DFT results

Within rev-vdW-DF2, GaAsSiS [P3m1] is found to have a bulk modulus K of 34 GPa.

Mo2Pt3Ag3 [Amm2] was studied in MACE-MPA-0 (machine-learned potential), where its bulk modulus K equals 136 GPa.

Sc2HfN2 [R-3m] was studied in GGA-PBEsol, where its bulk modulus K equals 146 GPa.

Within GGA-PBEsol, Zr3Ta6BC2 [C2/m] is found to have a bulk modulus K of 180 GPa.

Cs2PbCl4Br2 [I4/mmm] was studied in PET-MAD-S 1.6 (machine-learned potential), where its bulk modulus K equals 12 GPa.

Within GFN1-xTB (tight binding), AlGa2PAs2 [I-4m2] is found to have a bulk modulus K of 63 GPa.

CuGaSiSe4 [I-4] was studied in GGA-PBEsol, where its bulk modulus K equals 44 GPa.

Within MACE-MPA-0 (machine-learned potential), YScAl4 [F-43m] is found to have a bulk modulus K of 84 GPa.

MnFeAl2 [P4/mmm] was studied in GGA-PBEsol, where its bulk modulus K equals 168 GPa.

LiZn2GaS4 [I-42m] was studied in GGA-PBEsol, where its bulk modulus K equals 63 GPa.

BaMg2Au2 [I4/mmm] was studied in HSE, where its bulk modulus K equals 45 GPa.

CuAgCdSnS2Se2 [P1] was studied in GGA-PBEsol, where its bulk modulus K equals 63 GPa.

BeIn2SiN4 [I-42m] was studied in SevenNet-0 (machine-learned potential), where its bulk modulus K equals 149 GPa.

magnesite (magnesium carbonate) (at 15 GPa) was studied in r²SCAN, where its bulk modulus K equals 188 GPa. Experiment gives MgCO3 (magnesite, R-3c) at ambient pressure a bulk modulus of 103 GPa.

Within GGA-PBEsol, YZr2B6 [P6/mmm] is found to have a bulk modulus K of 223 GPa.

SrCd3Ga [I4mm] was studied in MACE-MPA-0 (machine-learned potential), where its bulk modulus K equals 37 GPa.